ωB97M-V/SMD//B3LYP-D4 gives the second intermediate in the aqueous cleavage of the B-O bond of B(OH)F-OSi(OH)3 (a cluster model of borosilicate glass) by F⁻ with NH4⁺ (3 further explicit waters, etchant at 1 mol/L, its parts already together, associative path; at this point: adduct) a Wiberg bond order between the central B and the leaving O of 0.61, an IAO charge on the central B atom of 1.03 e and an IAO partial charge of the leaving oxygen atom of -0.79 e.